First-principles data

r²SCAN+rVV10 predicts that the reaction [C4H9S]* + RuCpEt(CO)2 → [C4H9S]Ru(C5H5)Et(CO)* + CO (RuCpEt(CO)2 = dicarbonyl(cyclopentadienyl)(ethyl)ruthenium) at a full inhibitor layer of butanethiol (bound by BuSH → C4H9S* + ½ H2; 5.6 per nm²), less one molecule per cell, on clean TiN(100) (1.78 nm² cell) (remark: not checked against measurements; a higher saddle may lie on the way; from a constrained structure, not a true saddle; its electronic state is in doubt; the reference layer relaxed to a lower form) has an activation energy from the adsorbed state of 3.35 eV.
transition-state theory on optB88-vdW//r²SCAN+rVV10 gives bis(ethylcyclopentadienyl)ruthenium adsorbed on a full inhibitor layer of (dimethylamino)trimethylsilane (bound by SiMe3(NMe2) + H* → SiC3H9* + C2H7N; 3.1 per nm²) on OH-covered m-HfO2(-111) (terminal hydroxyls: 2.3 nm⁻², bridging hydroxyls: 2.3 nm⁻²) (1.31 nm² cell, gas at 10 Pa) (remark: not checked against measurements; crowded by its periodic images; with estimated vibrations) a base-10 logarithm of the equilibrium fractional coverage of the intact adsorbate at 250 °C, without reactions of -6.9.
transition-state theory on rev-vdW-DF2//r²SCAN+rVV10 predicts that the reaction Ru(tmm)(CO)3 → Ru(tmm)(CO)2* + CO* (Ru(tmm)(CO)3 = tricarbonyl(trimethylenemethane)ruthenium) at a full inhibitor layer of butanal (bound by butanal → C4H7O* + ½ H2; 4.0 per nm²), less one molecule per cell, on W (110), bare (1.48 nm² cell, gas at 10 Pa) (remark: not checked against measurements; from a constrained structure, not a true saddle; the inhibitors move aside, over an unknown barrier; the rate leaves out the wait in a deeper state, so may be far too fast; the top may be a constrained point on the way into the layer; the top may be too high; with estimated vibrations) has a log10 of the net rate per site in s⁻¹ at 150 °C, ignoring competing reactions of -7.0, a log10 of the net rate per site in s⁻¹ at 250 °C, ignoring competing reactions of -6.3 and a log10 of the net rate per site in s⁻¹ at 350 °C, ignoring competing reactions of -5.7.
transition-state theory on optB88-vdW//r²SCAN+rVV10 predicts that MoCl5 adsorbed on a full inhibitor layer of aniline (bound by aniline → C6H6N* + ½ H2; 3.7 per nm²) on Cu (110), bare (1.08 nm² cell) (remark: not checked against measurements; each molecule is taken to wait as the bound ion; it binds more strongly between the inhibitors; the adsorbed precursor is ionized, so this holds only at about one per cell; with estimated vibrations) has an Arrhenius E_des for intact molecular desorption at 400 °C of 1.28 eV, a log10 of the molecular desorption rate constant in s⁻¹ at 250 °C of 4.5, a log10 of the molecular desorption rate constant in s⁻¹ at 400 °C of 7.3 and a log10 of the molecular desorption rate constant in s⁻¹ at 550 °C of 9.0.
transition-state theory on rev-vdW-DF2//r²SCAN+rVV10 predicts that MoO2Cl2 adsorbed on a full inhibitor layer of (dimethylamino)trimethylsilane (bound by SiMe3(NMe2) → SiC5H14N* + H*; 2.7 per nm²), less one molecule per cell, on adsorbate-free (111) surface of CoSi2 whose outermost trilayer is Si-Co-Si (1.10 nm² cell) (remark: not checked against measurements; with estimated vibrations) has an Arrhenius E_des for intact molecular desorption at 400 °C of 2.19 eV, a log10 of the molecular desorption rate constant in s⁻¹ at 250 °C of -1.9, a log10 of the molecular desorption rate constant in s⁻¹ at 400 °C of 2.9 and a log10 of the molecular desorption rate constant in s⁻¹ at 550 °C of 5.8.
optB88-vdW//r²SCAN+rVV10 gives the reaction O-H* + RuCpEt(CO)2 → O-Ru(C5H5)(CO)2* + C2H6 (RuCpEt(CO)2 = dicarbonyl(cyclopentadienyl)(ethyl)ruthenium) at a full inhibitor layer of acetic acid (bound by AcOH + OH* → C2H3O2* + H2O; 3.4 per nm²) on a-SiO2 (4.1 OH/nm²) (1.45 nm² cell) (remark: not checked against measurements; a spectator ligand has slipped on or left its metal; one patch of a glass that a learned potential made; the slab has a lower form) a reaction energy from the separated reactants to the adsorbed products of 0.19 eV.
transition-state theory on rev-vdW-DF2//r²SCAN+rVV10 predicts that tricarbonyl(trimethylenemethane)ruthenium adsorbed on a full inhibitor layer of aniline (bound by aniline → C6H6N* + ½ H2; 4.0 per nm²), less one molecule per cell, on Ru(0001) with a (2×2) overlayer of 0.25 ML O in hcp hollow sites (1.76 nm² cell, gas at 10 Pa) (remark: not checked against measurements; with estimated vibrations) has a base-10 logarithm of the equilibrium fractional coverage of the intact adsorbate at 250 °C, without reactions of -6.5.
transition-state theory on rev-vdW-DF2//r²SCAN+rVV10 predicts that the reaction MoO2Cl2 → MoOCl2* + O* at a full inhibitor layer of butanethiol (bound by BuSH → C4H9S* + ½ H2; 5.9 per nm²), less one molecule per cell, on Mo (110), bare (1.54 nm² cell, gas at 10 Pa) (remark: not checked against measurements; from a constrained structure, not a true saddle; its electronic state is in doubt; the adsorbed precursor is ionized, so this holds only at about one per cell; the top may be a constrained point on the way into the layer; with estimated vibrations) has an activation energy of the reaction from the adsorbed state, from the local Arrhenius slope at 400 °C of 0.21 eV and a log10 of the rate constant from the adsorbed state in s⁻¹ at 400 °C of 10.6.
RPBE//r²SCAN+rVV10 gives the reaction C6H9* + H2O → hexyne + OH* at a full inhibitor layer of 3-hexyne (bound by hexyne → C6H9* + ½ H2; 3.4 per nm²) on Co (0001), bare (1.47 nm² cell) (remark: r2SCAN+rVV10 missed its lab check on layers' densities and losses; a higher saddle may lie on the way) an activation energy from the adsorbed state of 1.33 eV and an ETS − E(separated reactants) of 1.40 eV.